{"compound": "ordered In0.5Ga0.5Sb0.5As0.5", "space_group": "Pmm2, No. 25", "method": "PET-OMat-S (machine-learned potential)", "formation enthalpy [eV/atom]": -0.17}